Nb$_2$CN (Imma, orthorhombic) by DFT-PBE (remark: doubtful: it includes the strain energy of another functional's geometry) → relative energy vs. P4/mmm ordering -20.70 meV per atom